First-principles data

Compound, Symmetry, System, lab value, Theory, Remark, Magnetic moment [Bohr magnetons per atom]
tetragonal SnFeMg, P4/nmm, up-up-down-down antiferromagnetic order, -, PBEsol+SOC, -, 0.00
trigonal Mn2PbS6, P-31m, -, -, DFT (PBEsol), not the ground state, 0.49
B2 RhFe, Pm-3m, on the lattice of RhGa, "unstrained RhFe (CsCl-type, Pm-3m): saturation moment per atom 1.85 μB (polycrystal, 52.0 at.% Rh; high-temperature ferromagnetic phase, extrapolated to 0 K, magnetization)", WC, -, 2.11
Fe2Ga, P-3m1, -, -, rMGGAC, -, 1.70
rhombohedral MoNbHfS6, R3, -, -, r2SCAN+rVV10, not the ground state, 0.31
MgMnF6, Fm-3m, spins 90° spiral, -, r2SCAN meta-GGA, -, 0.00
tetragonal CoIr2MgC, P4/mmm, -, -, r2SCAN meta-GGA, -, 0.33
tetragonal NiOs2W, P4/mmm, fixed WFe2Ni cell, -, r2SCAN meta-GGA, -, 0.00